Calculated properties

compound & system & theory & remark & result \\
\hline
an N dangling bond (backed by three Al) near the interface of Al2O3 on Al0.25Ga0.75N(0001) & 1.1 Å into the Al0.25Ga0.75N from interface 2, the N face, (000-1), of Al0.25Ga0.75N against Al2O3, total charge 0, reaction: N-H + H′2 → N-H′ + HH′ & HISS + transition-state theory with a kT/h prefactor & one path at one site in one model; not checked against measurements & log10 k$_f$ (k$_f$ in s⁻¹, ZPE-corrected) at 125 °C -13.8; log10 k$_f$ (k$_f$ in s⁻¹, ZPE-corrected) at 400 °C -2.7; log10 of the ZPE-corrected reverse rate constant in s⁻¹ at 125 °C -13.8; log10 of the ZPE-corrected reverse rate constant in s⁻¹ at 400 °C -2.7 \\
near-interface oxygen vacancy in a-ZrO$_2$/a-Al$_2$O$_3$ & 5.2 Å into the amorphous Al2O3 from interface 1, total charge +2, reaction: H in the O vacancy + H on a nearby anion → the vacancy + H2 & HSE06 + transition-state theory with a kT/h prefactor & one path at one site in one model; not checked against measurements & log10 k$_f$ (k$_f$ in s⁻¹, ZPE-corrected) at 125 °C 1.1; log10 k$_f$ (k$_f$ in s⁻¹, ZPE-corrected) at 400 °C 6.2 \\